DFT results

MnMg3Te4 (Pmn2_1)
functional: HSE06
computed bandgap: 3.28 eV

hexagonal perovskite Ir2MgBa3O9(10-10) surface
functional: r2SCAN
E_vac − EF: 2.95 eV

FeMn5 (C2/m)
functional: r2SCAN
B0: 88 GPa

MgAg2GeSe4 (I-4), elements: metals
functional: r2SCAN
lowest antisite pair formation energy: 0.27 eV